DFT results

* Sn₂HfGeAs₄ [#8]: DFT-LDA volume per atom 27.3 Å³/atom
* NiGeSe₂ [#99]: r2SCAN+rVV10 (remark: doubtful: it includes the strain energy of another functional's geometry) formation energy from the elements 0.04 eV per atom
* PbCd2Se3 [P-3m1]: PET-MAD-S 1.6 (machine-learned potential) bulk modulus 59 GPa
* SnWSe₄ [#187]: DFT-LDA bulk modulus 49 GPa
* Sn4Se5S3 [Cm]: HSE06@PBE calculated minimum vertical band gap 1.496 eV
* HfMoN₂ [#187]: PET-OMat-S (machine-learned potential) GH 124.9 GPa, E_VRH 327.2 GPa, elastic constant C11 439.6 GPa, elastic constant C12 185.3 GPa, elastic constant C13 208.2 GPa, elastic constant C33 505.2 GPa
* cadmium(II) selenide [#225], geometry optimized from Pmmn: DFT-LDA ΔE relative to the WZ phase 78.46 meV atom⁻¹
* Ti₂P₄Te [#187]: DFT-LDA DOS within ~0.2 eV of EF 0.517 states/eV per atom